{"formula": "Al1 N1", "case": "complex of Ga replacing Al and the H interstitial, q = -1", "xc": "DFT-r2SCAN", "remark": "such values missed their lab check, which had only other elements", "mean initial-state Al 2p binding energy shift of 2 atoms at 2.1 Å from the defect centre, relative to the pristine crystal [eV]": -0.62, "mean initial-state Al 2p binding energy shift of 2 atoms at 2.6 Å from the defect centre, relative to the pristine crystal [eV]": -0.44, "Al 2p XPS binding energy shift from the pristine host (initial-state approximation, one atom 3.0 Å away from the defect center) [eV]": -0.58, "Al 2p XPS binding energy shift from the pristine host (initial-state approximation, one atom 3.1 Å away from the defect center) [eV]": -0.62, "Al 2p XPS binding energy shift from the pristine host (initial-state approximation, one atom 3.8 Å away from the defect center) [eV]": -0.32}
{"formula": "surface reaction pentane-2,4-dionate(a) → CH3CCHC(CH3)O(a) + O(a) over Al/Co-terminated CoAl(110)", "case": "acac: acetylacetonate", "xc": "harmonic transition-state theory on r2SCAN+rVV10//rev-vdW-DF2", "remark": "the same calculation in rev-vdW-DF2 missed its lab check on barriers; the slab's lower magnetic state isn't used", "log10 of the forward rate coefficient in s⁻¹ at 200 °C": 6.7, "log10 of the forward rate coefficient in s⁻¹ at 300 °C": 7.8, "log10 of the forward rate coefficient in s⁻¹ at 400 °C": 8.6, "common logarithm of the rate constant of the back reaction in s⁻¹ per site, at 300 °C and unit coverages": 4.1}
{"formula": "aqueous conversion of [NiF2(OH)(H2O)3]⁻ (distorted octahedral, triplet) to [NiF2(OH)(H2O)]⁻ (tetrahedral, triplet)", "case": "H₂O(l) used to balance the equation", "xc": "LC-ωPBE-D3(BJ)/SMD//B3LYP-D4 with no outer waters", "remark": "not checked against measurements", "standard Gibbs energy difference (products − reactants) at 25 °C [kJ/mol]": -1.7}
{"formula": "Al2O3(0001) (α phase, bare surface)", "case": "etch step *OH + *OH → *O + H2O(g) (H2O forming from OH and a neighbouring OH; once the site has reacted with 2 HF), surface area of 1.37 nm² per cell", "xc": "ωB97M-V//r2SCAN+rVV10", "remark": "not checked against measurements; the initial surface may have a lower form", "forward activation energy [eV]": 1.56, "reverse reaction barrier with the products still adsorbed [eV]": 0.02}
{"formula": "ligand dissociation step Al(CH3CH(CH2)CH3)2L* → Al(CH3CH(CH2)CH3)L* + CH3CH(CH2)CH3* (L = N,N'-dimethylacetamidinate) on Al/Sc-terminated Al3Sc(111)", "case": "Me-amd: N,N'-dimethylacetamidinate", "xc": "rev-vdW-DF2", "remark": "this method puts whole depositions too far uphill", "ΔE of reaction with adsorbates at infinite separation [eV]": -0.35}
{"formula": "O vacancy at the 180° domain wall on (010) in polar orthorhombic (Pca2₁) Hf0.5Zr0.5O2", "case": "with the tetragonal pattern reversed and the polar layers in register, which is locally Pbca, cations ordered in planes that alternate along c, charge 0, defect at (0.25, 0.25, 0.25) of the non-polar parent's cell, 4-fold O site, one defect per 53 Å² of wall", "xc": "LDA on r2SCAN+rVV10 geometries", "remark": "not checked against measurements", "Eb to the domain wall (positive if attractive) [eV]": 0.006, "unsigned energy difference of the defect between the two domains [eV]": 0.033}
{"formula": "H-terminated Si(111) (one H per surface Si atom)", "case": "ordered monolayer of the alkyne C6H10 (Si-H* + R-C≡CH → Si-CH=CHR*, R = butyl), Γ = 3.13 molecules nm⁻², 2/cell", "xc": "rev-vdW-DF2", "remark": "this kind of calculation missed its lab check", "monolayer thickness (top atom of the uncoated surface to top atom of the molecules, excluding H) [Å]": 5.2}
{"formula": "InGaZnO4", "sg": "P2/m", "case": "Li on Zn's site next to Sn on Ga's site, Ga and Zn ordered in rows, charge 0", "xc": "DFT-r2SCAN", "average Bader charge of 2 Zn atoms 2.9 Å from the defect center [e]": 1.33, "O Bader charge (one atom, 2.9 Å from the defect center) [e]": -1.30, "O Bader charge (one atom, 3.3 Å from the defect center) [e]": -1.29, "O Bader charge (one atom, 3.5 Å from the defect center) [e]": -1.30, "Zn Bader charge (one atom, 4.3 Å from the defect center) [e]": 1.33, "Ga Bader charge (one atom, 4.3 Å from the defect center) [e]": 1.92}
{"formula": "F-43m GaAs host with cadmium incorporated at 3.7% of the gallium lattice positions (8.1×10²⁰ cm⁻³)", "case": "periodic neutral impurities, r2SCAN lattice of the undoped host, spin-orbit coupling neglected", "xc": "HSE06 on r2SCAN geometries", "remark": "not checked against measurements", "rigid-band EV − EF of the undoped host at the same hole density [eV]": 0.255, "N(EF) of the undoped host with rigid bands at the same hole concentration [per eV per cm³]": 5e+21}
{"formula": "Ge(100)-(2×1), with one OH and one H on each dimer, and every OH on the same side of the row", "case": "band of the antisymmetric Hf-Cl stretch of Cl bonded to Hf (one mode per cell) at the reacting site after the step O-H* + HfCl4 → O-HfCl3* + HCl, 1.3 nm² cell", "xc": "DFT-PBEsol", "remark": "not checked against measurements; the product may have lower forms", "per-cell infrared absorption intensity for light polarized normal to the surface [km/mol]": 14}
{"formula": "BCl on Mo(110)", "xc": "optB88-vdW//rev-vdW-DF2", "remark": "the same calculation in rev-vdW-DF2 missed its lab check", "formation energy (gas-phase references: BH3, HCl, H2) [eV]": -2.33}
{"formula": "polar orthorhombic (Pca21) Hf0.5Zr0.5O2 with Al on 12.5% of the cation sites and Nb on 12.5% of the cation sites", "case": "stress-free, one quasi-random Hf12Zr12Al4Nb4O64 cell", "xc": "DFT-PBEsol", "remark": "not checked against measurements", "calculated E_gap (counting any defect levels) [eV]": 3.07}
{"formula": "pair of neutral Al and Mn atoms in vacuum", "case": "ΔE = E_pair − ΣE_atom, lowest electronic state identified", "xc": "scalar-relativistic MP2", "remark": "not checked against measurements", "interaction energy at a separation of 2 Å [eV]": 1.829, "interaction energy at a separation of 2.2 Å [eV]": 0.748}
{"formula": "organosilicate glass (SiCOH) with two methyl groups to three Si (modelled as Si27C18O45H54)", "case": "reaction Si-CH3 + H2S → Si-SH + CH4 of one molecule with one Si-CH3 bond, at one 1.84 Å bond picked for a low product, with the attacked Si bonded to 3 O and 1 C, and the leaving C to 3 H and 1 Si at angles of 110°, 111° and 111° to the bond, in the product", "xc": "r2SCAN+rVV10", "remark": "the glass is a bond-switching model", "Si–S_mol distance at the attacked Si [Å]": 2.12}
{"formula": "Co1 Si2", "sg": "Fm-3m, no. 225", "case": "freestanding 1.24-nm-thick (100)-oriented thin film, 9 atomic planes, Si termination on each side, ordered N adsorption on the top surface at 7.1 atoms nm⁻², [011] transport at 300 K", "xc": "DFT-r2SCAN", "remark": "not checked against measurements", "ballistic conductance per unit width [G₀/nm]": 8.88, "area-normalized ballistic conductance [×10¹⁵ S/m²]": 0.555, "ballistic conductance per unit area relative to bulk": 0.694, "ratio of electrical conductivity to that of the bulk for a common constant relaxation time": 0.613, "ballistic conductance normalised by that of the bare film for the same transport direction": 0.666}
{"formula": "the aqueous cleavage of the Ge-O bond of Ge(OH)3-OGe(OH)3 (a cluster model of GeO2) by acetic acid", "case": "3 further explicit waters, etchant at 1 mol/L, associative path", "xc": "LC-ωPBE-D3(BJ)/SMD//B3LYP-D4", "remark": "this method missed its lab check", "Gibbs free energy of the product complex relative to the separated reactants at 25 °C [kJ/mol]": 31.9}